formula & system & method & remark & mean energy of the minority-spin W d level in the conduction band (above the valence band edge) [eV] & bottom of the minority-spin W d level in the conduction band (above the valence band edge) [eV] & top of the minority-spin W d level in the conduction band (above the valence band edge) [eV] & degree of filling of the minority-spin tungsten d impurity level lying in the conduction band [%] & share on W of the minority-spin W d level in the conduction band [%] \\
\hline
SnO₂ (P42/mnm) doped on the Sn site at an atomic ratio W/(W+Sn) of 6.25% (1.7×10²¹ cm⁻³) & periodically repeated neutral dopants, lattice constants fixed at the undoped r2SCAN values, no SOC & DFT-r2SCAN & not checked against measurements; dopant states pin the Fermi level, so the carrier count is an estimate & 4.13 & 3.68 & 4.51 & 0.0 & 64 \\
heavily tungsten-doped In₂O₃ (Ia-3) with 6.25% indium-site substitution (1.9×10²¹ cm⁻³) & ordered array of neutral impurities, 6 nearest-neighbor O, pure host's r2SCAN lattice, local symmetry 2, spin-orbit coupling neglected & HSE06 on r2SCAN geometries & not checked against measurements; another form is close in energy, and other methods may prefer it & 6.02 & 5.67 & 6.38 & 0.0 & 51 \\
tungsten-doped R3m InGaZnO₄ with a dopant concentration of 3.1×10²¹ cm⁻³ (25% of the gallium sites) & gallium and zinc occupying different crystal layers, neutral dopant superlattice, r2SCAN cell parameters of the undoped host, site symmetry m (C_s), SOC excluded & LAK on r2SCAN geometries & not checked against measurements; another form is close in energy, and other methods may prefer it; its carriers are neither clearly free nor bound & 5.37 & 4.49 & 6.21 & 0.0 & 58 \\
InGaZnO4 (R3m) with W on 11.1% of the Zn sites (1.4×10²¹ cm⁻³) & crystal with Ga and Zn in separate layers, periodic array of neutral dopants, at the undoped r2SCAN lattice, site symmetry m, no spin-orbit coupling & TASK on r2SCAN geometries & not checked against measurements & 5.62 & 5.08 & 6.13 & 0.0 & 59 \\